First-principles data

1. ZnBeSi2Sb2P2 in C2: LC-ωPBE enthalpy of mixing ΔH_mix from the I-4 end members BeZnSi2P4 and BeZnSi2Sb4 86.69 meV atom⁻¹